DFT results

According to SevenNet-l3i5 (machine-learned potential), Pd8Al2Sb (space group C2/m) has a heat of formation of -0.61 eV/atom.
According to AM05, La₄AsPSe₂ (space group C2) (remark: doubtful: it includes the strain energy of another functional's geometry) has a heat of formation of -1.85 eV/atom.
According to rVV10, TaSn₃S₄Se₄ (space group Pm) has a heat of formation of -0.53 eV/atom.
At the MACE-MPA-0+D3(BJ) (machine-learned potential) level, BaBiSbB₂O₇ (space group R3) shows a heat of formation of -2.25 eV/atom.
According to r2SCAN meta-GGA, VPdAu (space group I4mm) has a heat of formation of -0.14 eV/atom.
At the DFT-LDA level, PuOs₂Si₂ (space group I4/mmm) shows a heat of formation of -0.56 eV/atom.
At the PET-OMAD-S (machine-learned potential) level, ScPd₂In₂ (space group P3̄m1) shows a heat of formation of -0.69 eV/atom.
According to HSE06 hybrid DFT, NiSe (space group P3̄m1) (remark: doubtful: it includes the strain energy of another functional's geometry) has a heat of formation of -0.19 eV/atom. In the lab, NiSe (phase not stated) shows a formation enthalpy of -74.9 kJ/mol (298 K).